Computed values

Within ωB97M-V//ωB97X-D3(BJ), dissociative electron attachment to gas-phase SnCl$_3$(NSi$_2$H$_6$) yielding Cl⁻ and SnCl$_2$(NSi$_2$H$_6$) (remark: not checked against measurements) is found to have a thermochemical threshold energy at 0 K of 0.06 eV.
the gas-phase ion-pair formation e⁻ + ZnEt(OSiH3) → ZnEt⁺ + SiH3O⁻ + e⁻ was studied in ωB97M-V//ωB97X-D3(BJ) (remark: not checked against measurements), where its thermochemical threshold energy at 0 K equals 8.41 eV.
the gas-phase dissociative ionization e⁻ + WO2(OMe) → WO(OMe) + O⁺ + 2 e⁻ was studied in B2GP-PLYP-D3(BJ)//ωB97X-D3(BJ) (remark: not checked against measurements), where its thermochemical threshold energy at 0 K equals 21.07 eV.
the gas-phase dissociative electron attachment e⁻ + AlCl(NMe3) → AlCl⁻ + NMe3 was studied in B2GP-PLYP-D3(BJ)//ωB97X-D3(BJ) (remark: not checked against measurements), where its thermochemical threshold energy at 0 K equals 0.55 eV.
Within r2SCAN-D4//ωB97X-D3(BJ), the gas-phase dissociative electron attachment e⁻ + HfCpCl3 → HfCl3 + Cp⁻ (remark: not checked against measurements) is found to have a thermochemical threshold energy at 0 K of 2.62 eV.
the gas-phase dissociative electron attachment e⁻ + InHI → InI + H⁻ was studied in PBE0-D3(BJ)//ωB97X-D3(BJ) (remark: not checked against measurements), where its thermochemical threshold energy at 0 K equals 0.28 eV.
the gas-phase dissociative ionization e⁻ + InMe2Br → InMeBr + CH3⁺ + 2 e⁻ was studied in B2GP-PLYP-D3(BJ)//ωB97X-D3(BJ) (remark: not checked against measurements), where its thermochemical threshold energy at 0 K equals 12.34 eV.
the gas-phase dissociative electron attachment e⁻ + MeCN → CMe⁻ + N (parent molecule: acetonitrile) was studied in PBE0-D3(BJ)//ωB97X-D3(BJ) (remark: not checked against measurements), where its thermochemical threshold energy at 0 K equals 8.59 eV.
the gas-phase ion-pair formation e⁻ + SnH2(OH)2 → SnH2(OH)⁺ + OH⁻ + e⁻ was studied in CCSD(T)//ωB97X-D3(BJ) (remark: not checked against measurements), where its thermochemical threshold energy at 0 K equals 9.72 eV.
the gas-phase ion-pair formation e⁻ + Zr(NEt2) → Zr⁻ + NEt2⁺ (rearranged) + e⁻ was studied in B2GP-PLYP-D3(BJ)//ωB97X-D3(BJ) (remark: not checked against measurements; a ground state's spin is unsure; an atom's spin-orbit lowering may be too small), where its thermochemical threshold energy at 0 K equals 8.38 eV.
the electron-induced loss of a singly charged hydrogen cation from gas-phase YHCl$_2$ leaving neutral YCl$_2$ and 2 free electrons was studied in r2SCAN-D4//ωB97X-D3(BJ) (remark: not checked against measurements), where its thermochemical threshold energy at 0 K equals 16.53 eV.
Within PBE0-D3(BJ)//ωB97X-D3(BJ), dissociative electron attachment to gas-phase IrH$_2$F yielding F⁻ and IrH$_2$ (remark: not checked against measurements) is found to have a thermochemical threshold energy at 0 K of 0.72 eV.
the gas-phase ion-pair formation e⁻ + MoPhCl5 → MoPhCl4⁺ (rearranged) + Cl⁻ + e⁻ was studied in B2GP-PLYP-D3(BJ)//ωB97X-D3(BJ) (remark: not checked against measurements), where its thermochemical threshold energy at 0 K equals 5.75 eV.
Within B2GP-PLYP-D3(BJ)//ωB97X-D3(BJ), dissociative electron attachment to gas-phase InH$_2$(NiPr$_2$) yielding H⁻ and InH(NiPr$_2$) (remark: not checked against measurements) is found to have a thermochemical threshold energy at 0 K of 2.42 eV.
Within CCSD(T)//ωB97X-D3(BJ), the EI fragmentation CF$_3$NO + e⁻ → [NO]⁺ + CF$_3$ + 2e⁻ (gas phase) (parent molecule: trifluoronitrosomethane) is found to have a thermochemical threshold energy at 0 K of 10.92 eV.
the gas-phase dissociative ionization e⁻ + MoCl4(OtBu) → MoCl4 + OtBu⁺ (rearranged) + 2 e⁻ was studied in B2GP-PLYP-D3(BJ)//ωB97X-D3(BJ) (remark: not checked against measurements), where its thermochemical threshold energy at 0 K equals 8.64 eV.
the gas-phase dissociative electron attachment e⁻ + dmamp → (CH3)2NCH2C(CH3)2⁻ + O (parent molecule: 1-dimethylamino-2-methyl-2-propoxyl radical) was studied in PBE0-D3(BJ)//ωB97X-D3(BJ) (remark: not checked against measurements), where its thermochemical threshold energy at 0 K equals 3.92 eV.
the gas-phase dissociative ionization e⁻ + VO(OiPr) → VO + OiPr⁺ (rearranged) + 2 e⁻ was studied in CCSD(T)//ωB97X-D3(BJ) (remark: not checked against measurements; some of this molecule's thresholds have a large triples correction), where its thermochemical threshold energy at 0 K equals 9.88 eV.
dissociative electron attachment to gas-phase WSF$_2$ yielding F⁻ and WSF was studied in ωB97M-V//ωB97X-D3(BJ) (remark: not checked against measurements), where its thermochemical threshold energy at 0 K equals 2.78 eV.
the gas-phase dissociative ionization e⁻ + SiH(NHtBu)2 → Si(NHtBu)2 + H⁺ + 2 e⁻ was studied in ωB97M-V//ωB97X-D3(BJ) (remark: not checked against measurements), where its thermochemical threshold energy at 0 K equals 15.04 eV.
the gas-phase dissociative electron attachment e⁻ + SiH3(OCH2CF3) → SiH3⁻ + OCH2CF3 was studied in PBE0-D3(BJ)//ωB97X-D3(BJ) (remark: not checked against measurements), where its thermochemical threshold energy at 0 K equals 3.15 eV.
the gas-phase dissociative ionization e⁻ + BMe2(NMe3) → BMe(NMe3) + CH3⁺ + 2 e⁻ was studied in r2SCAN-D4//ωB97X-D3(BJ) (remark: not checked against measurements), where its thermochemical threshold energy at 0 K equals 13.94 eV.
Within B2GP-PLYP-D3(BJ)//ωB97X-D3(BJ), the polar dissociation of an isolated WCl$_4$Br molecule to WCl$_3$Br⁺ and Cl⁻ by electron impact (remark: not checked against measurements) is found to have a thermochemical threshold energy at 0 K of 7.24 eV.
the gas-phase dissociative electron attachment e⁻ + IrCp(CO)(PF3) → IrCp(PF3)⁻ + CO was studied in PBE0-D3(BJ)//ωB97X-D3(BJ) (remark: not checked against measurements), where its thermochemical threshold energy at 0 K equals 1.48 eV.